r2SCAN+rVV10 predicts that Na3ErCl6 in Pca2_1, #29 (remark: 4f moments left out) has a total magnetic moment per atom of 0.00 μ_B/atom.
RPBE predicts that the +2% strained Pt3In/Re(0001) surface at 250 °C has a min. ΔE_ex with the 2nd layer of 0.74 eV and a CO adsorption energy E_ads of -0.879 eV.
r²SCAN predicts that Dy3Ni6Ga2 in Im-3m, #229 (remark: 4f moments left out) has a total magnetic moment per atom of 0.00 μ_B/atom.
VASP (PBEsol with hybrid band edges) predicts that aluminum-doped 4H-SiC with a doping concentration of 10^19.4 cm⁻³, grown at 1700 °C, an anion share of 0.9 and a hydrogen pressure of 10^−1 bar (remark: hydrogen from H2 or its compound with the anion, whichever gives it the lower chemical potential) has a base-10 logarithm of the hole concentration per cm³ of 16.96, a base-10 logarithm of the compensating charge per cubic centimeter of 16.48 and a supersaturation in energy terms of -0.146 eV.
optB86b-vdW gives LiTlP2S6 in P312, #149 a formation enthalpy of -0.45 eV/atom.
an optimally tuned hybrid (PBE-based) predicts that Mg3ZnO4 in Cmmm, #65 has a tuned fraction of short-range exact exchange of 32.4 % and a spread of the Wannier function used for tuning of 0.89 Å².
GGA-PBE gives NiAs-type MnAs a formation enthalpy of -0.21 eV/atom. When it is measured, the formation enthalpy is -14 kcal/mol (298 K).
r²SCAN predicts that the (001) surface plane of V3CrB4 in Amm2, #38 has a r2SCAN H2O(g) dissociative chemisorption barrier of 0.00 eV, a r2SCAN H2O* dissociation barrier of 0.17 eV, an energy of the H2O dissociation transition state with the r2SCAN functional of -0.71 eV, a non-dissociative H2O adsorption energy with the r2SCAN functional of -0.88 eV and a r2SCAN dissociative adsorption energy of H2O (adjacent fragments) of -2.80 eV.
r²SCAN gives SmRu2B2 in Fddd a mean atomic volume of 14.6 A^3/atom.
vdW-DF-cx gives PbIF in P4/nmm a formation enthalpy of -1.51 eV/atom.
r2SCAN+rVV10 gives the (0001) surface plane of ZnSiCl in P-3m1, #164 an ionization energy of 4.67 eV.
r²SCAN gives the (11-20) surface plane of YCo3B2 in P6/mmm, #191 a work function φ of 4.10 eV.